Computed values

Within DFT (r2SCAN), Sc5Sb (Cmmm) (at 0.5 GPa) is found to have a first-shell Sb bond distance (max.) of 3.300 Å and a volumetric strain of -0.763 %.